DFT results

Within r2SCAN+rVV10 on rev-vdW-DF2 geometries, an ordered monolayer of the amine C8H19N (R-NH2 → RNH2*, R = octyl) on bare rutile GeO2(110) (remark: not checked against measurements; sensitive to the slab's thickness; a small difference, which magnifies errors; at one density or more, not every molecule is bonded to the surface) is found to have a grafting energy per additional molecule between grafting densities of 3.74 and 4.20 nm⁻² (negative = favourable) of -0.2 eV.
Within r2SCAN+rVV10 on rev-vdW-DF2 geometries, an ordered monolayer of the thiol C6H6S (R-SH → RS* + H*, R = phenyl, H* on a surface anion) on bare rutile SnO2(110) (remark: not checked against measurements; sensitive to the slab's thickness; a small difference, which magnifies errors) is found to have a grafting energy per additional molecule between grafting densities of 2.33 and 3.11 nm⁻² (negative = favourable) of -1.4 eV and a grafting energy per additional molecule between grafting densities of 3.11 and 4.66 nm⁻² (negative = favourable) of -0.6 eV.
An ordered monolayer of the phosphonic acid C11H23O3P (R-PO(OH)2 → RPO3H* + H*, R = undec-10-enyl, H* on a surface anion) on bare (10-10)-oriented GaN surface was studied in BEEF-vdW on rev-vdW-DF2 geometries (remark: not checked against measurements; a small difference, which magnifies errors; at one density or more, protons moved, so the layer isn't quite the equation's product), where its grafting energy per additional molecule between grafting densities of 2.43 and 3.04 nm⁻² (negative = favourable) equals -5.6 eV and its grafting energy per additional molecule between grafting densities of 3.04 and 4.06 nm⁻² (negative = favourable) equals -2.3 eV.
An ordered monolayer of the alkene C8H8 (Si-H* + R-CH=CH2 → Si-CH2CH2R*, R = phenyl) on Si(110) with every atop Si site capped by one H atom was studied in r2SCAN+rVV10 on rev-vdW-DF2 geometries (remark: not checked against measurements; a small difference, which magnifies errors), where its grafting energy per additional molecule between grafting densities of 3.19 and 4.79 nm⁻² (negative = favourable) equals -1.8 eV.